| Crystal | Symmetry | Case | Functional | Remark | Ionisation energy [eV] |
|---|---|---|---|---|---|
| ZrReS4 | - | Ta substituting for Re in a sheet, 1 in 6 | PBEsol | - | 5.7 |
| Rb2UO4 | I4/mmm | (100) surface, 8.7 Å film | PBEsol | - | 3.7 |
| (010)-oriented Pb₂FeBiO₆ surface | C2/m, #12 | 5.7 Å film | PBEsol | not the ground state | 5.2 |
| (11-20)-oriented ordered Hg₀.₅Zn₀.₅O surface | R-3m, #166 | 9.6 Å film | PBEsol | - | 5.5 |
| (100)-oriented RuNbO₄ surface | P-42₁m, #113 | 9.6 Å film | r2SCAN+D3(BJ) | - | 6.3 |
| (100)-oriented orthorhombic perovskite LuCoO₃ surface | - | 10.8 Å film | TM | - | 5.2 |
| (110)-oriented Cs₂PdS₂ surface | Cmc2₁, #36 | 10.6 Å film | HSE03 | - | 2.2 |
| (11-20)-oriented Ga₂BP₃ surface | P3m1, #156 | 3.6 Å film | TM | - | 5.7 |
| (11-20)-oriented ordered Mg₀.₅Cd₀.₅S₀.₇₅Te₀.₂₅ surface | P3m1, #156 | 4.2 Å film | r2SCAN+D3(BJ) | - | 6.3 |
| SrHgO₂ | - | (11-20) surface slab, about 12 Å thick | PBEsol+D3(BJ) | - | 4.5 |
| (101)-oriented BaPbCl₄ surface | P4/mmm, #123 | 4.1 Å film | rSCAN | - | 7.2 |
| (001)-oriented RbAgS₃ surface | C2/c, #15 | 10.5 Å film | LDA | - | 4.5 |
| InGaAsSb | Cm | (010) surface, 8.6 Å film | PBEsol | - | 4.8 |
| RbZnI3 | C2/m | (001) surface, 11.7 Å film | EV93 | - | 5.7 |
| (100)-oriented Ag₂CdGeS₄ surface | I-42m, #121 | 5.6 Å film | PBEsol | - | 5.9 |
| BeP2 | P41212 | (001) surface, 4.2 Å film | r²SCAN | - | 5.6 |
| ordered MoSe₀.₅Te₁.₅ | C2/m, #12 | nanosheet, 1 layer | HSE12 | doubtful | 5.3 |
| (010)-oriented In₂AlP₃ surface | Cm, #8 | 6.1 Å film | TASK | - | 5.6 |
| (100)-oriented Li₂TlAsS₄ surface | I-42m, #121 | 16.5 Å film | r²SCAN | - | 6.2 |
| Rb₂LiCrI₆ | - | (10-10) surface slab, about 14 Å thick (on the ordered crystal's own axes) | SOGGA | - | 5.1 |
| (101)-oriented PtSe surface | P4₂/m, #84 | 9.6 Å film | sX-LDA | - | 6.1 |
| (010)-oriented SbAlTe₃ surface | P2₁/m, #11 | 4.0 Å film | LDA | - | 5.6 |
| ThNAt | P4/nmm, #129 | nanosheet, 1 layer | r2SCAN+rVV10 | - | 5.9 |
| (11-20)-oriented Pb₂SnSSe₂ surface | P-3m1, #164 | 8.5 Å film | HSE06 | - | 4.6 |